According to DFT (PBEsol), a neutral Si vacancy (V_{Si}) in iridium rhodium copper silicide (IrRhCuSi) in F-43m, no. 216 (calculated in a cell of 32 atoms) (remark: doubtful: the average over energy may be far from the value at the Fermi level itself, and can even change the other way) has a density of states within about 0.4 eV of the Fermi level of 0.752 states/eV per atom.

At the DFT (PBEsol) level, a neutral Ge vacancy (V_{Ge}) (4-fold site) in ordered LaRh₂Ge₁.₅Si₀.₅ in P-4m2, no. 115 (calculated in a cell of 40 atoms) shows a density of states within about 0.4 eV of the Fermi level of 0.592 states/eV per atom.

According to hybrid DFT (HSE06), magnesium palladium arsenide (MgPd₄As₂) in P1, no. 1 has a density of states within about 0.4 eV of the Fermi level of 0.301 states/eV per atom.

At the SCAN+rVV10 level, Sc₂Ni₅Cu₅ intermetallic in Pmmm, no. 47 shows a density of states within about 0.4 eV of the Fermi level of 0.694 states/eV per atom.

According to DFT (r2SCAN), Nb substituting for Zr in ZrNiCuSi2 in I-4m2 (1 in 5) has a density of states within about 0.4 eV of the Fermi level of 0.279 states/eV per atom.

According to HSE06+D3(BJ), a Br dopant on a S site (Br_{S}) (site 2 of 3) in tantalum palladium sulfide (Ta₂PdS₆) in C2/m, no. 12 (sublattice concentration 1/18) has a density of states within about 0.4 eV of the Fermi level of 0.114 states/eV per atom.

According to hybrid DFT (HSE06), a Nb dopant on a W site (Nb_{W}) (site 1 of 2) in ordered W₀.₈Mo₀.₂C in P-6m2, no. 187 (sublattice concentration 1/16) has a density of states within about 0.4 eV of the Fermi level of 0.144 states/eV per atom.

According to hybrid DFT (HSE06), Ga₆Cd₃ZnLi₂Ba₃ in C2, no. 5 has a density of states within about 0.4 eV of the Fermi level of 0.451 states/eV per atom.

At the vdW-DF2 level, a two-dimensional structure of hafnium tantalum selenide (Hf₂TaSe₆) shows a density of states within about 0.4 eV of the Fermi level of 0.403 states/eV per atom.

At the DFT (PBEsol) level, Ta substituting for Zr (next to 12 Co, 1 Nb and 3 Zr) in Zr3NbCo8 in R3m (11.1% Ta) shows a density of states within about 0.4 eV of the Fermi level of 1.312 states/eV per atom.

At the DFT (LDA) level, an In dopant on a Ga site (In_{Ga}) (8-fold site) in MgCo₄Ga₃ intermetallic in R-3m, no. 166 (sublattice concentration 1/12) shows a density of states within about 0.4 eV of the Fermi level of 0.581 states/eV per atom.

According to hybrid DFT (HSE06), a Zn dopant on a Ga site (Zn_{Ga}) in Ni₃Ga₂Al intermetallic in P-3m1, no. 164 (sublattice concentration 1/12) has a density of states within about 0.4 eV of the Fermi level of 0.316 states/eV per atom.

At the DFT (r2SCAN) level, ordered LaTa₂Si₁.₅Ge₀.₅C in I4mm, no. 107 shows a density of states within about 0.4 eV of the Fermi level of 0.503 states/eV per atom and an energy of mixing from LaTa2Si2C and LaTa2Ge2C in the P4/mmm structure of -1.275 meV/atom.

At the r2SCAN+SOC level, BaSrGe2 in Pmc21 shows a density of states within about 0.4 eV of the Fermi level of 0.375 states/eV per atom.

At the mBEEF level, a vanadium dopant on a Nb site in niobium molybdenum ruthenium carbide (NbMoRuC) in P-6m2, no. 187 (sublattice concentration 1/8) shows a density of states within about 0.4 eV of the Fermi level of 0.599 states/eV per atom.

At the rev-vdW-DF2 level, a neutral Te vacancy (V_{Te}) (site 3 of 4) in Hf₃SSeTe₄ in P3m1, no. 156 (calculated in a cell of 36 atoms) shows a density of states within about 0.4 eV of the Fermi level of 0.308 states/eV per atom.

According to DFT (r2SCAN), an As dopant on a Sb site (As_{Sb}) (next to 2 Mo, 3 Sb and 1 V) in vanadium molybdenum antimonide (VMoSb₄) in Cm, no. 8 (sublattice concentration 1/24) has a density of states within about 0.4 eV of the Fermi level of 0.475 states/eV per atom.

According to DFT (PBEsol), S substituting for O (3-fold site) in PdAgO3 in Cmmm (1 in 18) has a density of states within about 0.4 eV of the Fermi level of 0.391 states/eV per atom.

According to hybrid DFT (HSE06), La2Zn3Ga2 in C2/m has a density of states within about 0.4 eV of the Fermi level of 0.463 states/eV per atom.

At the DFT (PBEsol) level, a Fe dopant on a Ni site (Fe_{Ni}) in NbNi₂Al₅ intermetallic in C2/m, no. 12 (sublattice concentration 1/8) shows a density of states within about 0.4 eV of the Fermi level of 0.322 states/eV per atom.

At the DFT (r2SCAN) level, a neutral Zn vacancy (V_{Zn}) (site 2 of 3) in Ca₂MgZn₄Al₃ intermetallic in P-4m2, no. 115 (calculated in a cell of 30 atoms) shows a density of states within about 0.4 eV of the Fermi level of 0.425 states/eV per atom.

At the BEEF-vdW level, a neutral Mn vacancy (site 3 of 4) in Hf3NbMn8 in R3m (36-atom cell) shows a density of states within about 0.4 eV of the Fermi level of 1.216 states/eV per atom, a spin polarisation near the Fermi level of 21.03 %, a net spin moment of the cell of 14.44 μB and a largest spin moment on one atom of 1.204 μB.

At the DFT (r2SCAN) level, a neutral Cu-on-Te antisite (next to 3 Cu and 1 W) in Cu6NbWTe8 in P-4m2 (32-atom cell) shows a density of states within about 0.4 eV of the Fermi level of 0.234 states/eV per atom.

At the hybrid DFT (HSE06) level, ruthenium cobalt silicide (RuCo₃Si₈) in Fmmm, no. 69 shows a density of states within about 0.4 eV of the Fermi level of 0.320 states/eV per atom.